When the (111) face of CuAl₃ intermetallic [Pm3̄m] (film thickness 9.0 Å) is calculated with DFT-PBEsol, the work function is 4.07 eV.